Simulation summary

few-layer MoS2 (N = 4, stacking order AbA BcB AbA BcB) (stacking written from the bottom layer up, anion sites capitalized, field D/ε0 applied normal to the layers, positive toward the top, no relaxation in the field, top vacuum referenced to bottom vacuum after subtracting the applied potential ramp) was studied in LDA (remark: not checked against measurements), where its electrostatic potential step Δφ at -2 V/nm equals -4252.5 mV, its electrostatic potential step Δφ at -1 V/nm equals -2168.4 mV, its electrostatic potential step Δφ at -0.4 V/nm equals -918.3 mV, its electrostatic potential step Δφ at 0 V/nm equals -84.9 mV, its electrostatic potential step Δφ at 0.4 V/nm equals 748.6 mV and its electrostatic potential step Δφ at 1 V/nm equals 1998.5 mV.

Within LDA, a 3-layer stack of BN in Ab Bc Ca stacking (sites lettered from the bottom, anions in capitals, in an applied vertical field D/ε0, positive upward, atoms held fixed, steps are vacuum above minus below, without the applied field's own drop) (remark: not checked against measurements) is found to have an electrostatic potential step Δφ at -2 V/nm of -948.8 mV, an electrostatic potential step Δφ at -1 V/nm of -325.0 mV, an electrostatic potential step Δφ at -0.4 V/nm of 49.3 mV, an electrostatic potential step Δφ at 0 V/nm of 299.0 mV, an electrostatic potential step Δφ at 0.4 V/nm of 548.9 mV and an electrostatic potential step Δφ at 1 V/nm of 923.9 mV.

Within r²SCAN+rVV10, a 3-layer stack of H-MoTe2 in AbA BcB CaC stacking (stacking written from the bottom layer up, anion sites capitalized, field D/ε0 applied normal to the layers, positive toward the top, no relaxation in the field, top vacuum referenced to bottom vacuum after subtracting the applied potential ramp) (remark: not checked against measurements) is found to have an electrostatic potential step Δφ at -2 V/nm of -3882.6 mV, an electrostatic potential step Δφ at -1 V/nm of -1993.1 mV, an electrostatic potential step Δφ at -0.4 V/nm of -860.3 mV, an electrostatic potential step Δφ at 0 V/nm of -105.0 mV, an electrostatic potential step Δφ at 0.4 V/nm of 650.4 mV and an electrostatic potential step Δφ at 1 V/nm of 1783.0 mV.

3L WS2 (AbA-BcB-CaC) (stacking written from the bottom layer up, anion sites capitalized, field D/ε0 applied normal to the layers, positive toward the top, no relaxation in the field, top vacuum referenced to bottom vacuum after subtracting the applied potential ramp) was studied in rev-vdW-DF2 (remark: not checked against measurements), where its electrostatic potential step Δφ at -2 V/nm equals -3240.8 mV, its electrostatic potential step Δφ at -1 V/nm equals -1681.3 mV, its electrostatic potential step Δφ at -0.4 V/nm equals -745.9 mV, its electrostatic potential step Δφ at 0 V/nm equals -122.2 mV, its electrostatic potential step Δφ at 0.4 V/nm equals 501.5 mV and its electrostatic potential step Δφ at 1 V/nm equals 1436.8 mV.

Within LDA, an α-In2Se3-type monolayer of Ga2Se3 in its polar form (the polar form is taken with its fourfold metal below and sixfold above, in an applied vertical field D/ε0, positive upward, atoms held fixed, steps are vacuum above minus below, without the applied field's own drop) (remark: not checked against measurements) is found to have an electrostatic potential step Δφ at -2 V/nm of -2842.5 mV, an electrostatic potential step Δφ at -1 V/nm of -2025.8 mV, an electrostatic potential step Δφ at -0.4 V/nm of -1535.4 mV, an electrostatic potential step Δφ at 0 V/nm of -1208.5 mV, an electrostatic potential step Δφ at 0.4 V/nm of -881.6 mV and an electrostatic potential step Δφ at 1 V/nm of -391.0 mV.

a van der Waals bilayer of WSSe in AbA BcB registry with the Se sides of its two Se-W-S layers facing each other (stacking written from the bottom layer up, anion sites capitalized, field D/ε0 applied normal to the layers, positive toward the top, no relaxation in the field, top vacuum referenced to bottom vacuum after subtracting the applied potential ramp) was studied in HSE06 on r²SCAN+rVV10 geometries (remark: not checked against measurements), where its electrostatic potential step Δφ at -2 V/nm equals -2139.7 mV, its electrostatic potential step Δφ at 0 V/nm equals -33.1 mV and its electrostatic potential step Δφ at 2 V/nm equals 2073.3 mV.

Within LDA, 3L WSe2 (AbA-BcB-CaC) (stacking written from the bottom layer up, anion sites capitalized, field D/ε0 applied normal to the layers, positive toward the top, no relaxation in the field, top vacuum referenced to bottom vacuum after subtracting the applied potential ramp) (remark: not checked against measurements) is found to have an electrostatic potential step Δφ at -2 V/nm of -3505.9 mV, an electrostatic potential step Δφ at -1 V/nm of -1819.0 mV, an electrostatic potential step Δφ at -0.4 V/nm of -807.1 mV, an electrostatic potential step Δφ at 0 V/nm of -132.6 mV, an electrostatic potential step Δφ at 0.4 V/nm of 542.0 mV and an electrostatic potential step Δφ at 1 V/nm of 1553.8 mV.

Within r²SCAN+rVV10, R-type (parallel) bilayer InSe with the stacking sequence AbbA BccB (stacking written from the bottom layer up, anion sites capitalized, field D/ε0 applied normal to the layers, positive toward the top, no relaxation in the field, top vacuum referenced to bottom vacuum after subtracting the applied potential ramp) (remark: not checked against measurements) is found to have an electrostatic potential step Δφ at -2 V/nm of -2875.3 mV, an electrostatic potential step Δφ at -1 V/nm of -1438.0 mV, an electrostatic potential step Δφ at -0.4 V/nm of -575.9 mV, an electrostatic potential step Δφ at 0 V/nm of -1.1 mV, an electrostatic potential step Δφ at 0.4 V/nm of 573.7 mV and an electrostatic potential step Δφ at 1 V/nm of 1435.8 mV.